Simulation summary

CH2CHC adsorbed on the N termination of epsilon-TaN(10-11) by rev-vdW-DF2 → d_min(C–Ta), adsorbate C to surface Ta 2.15 Å, longest C-C bond length in the adsorbate 1.50 Å, C–H bond length in the adsorbate 1.10 Å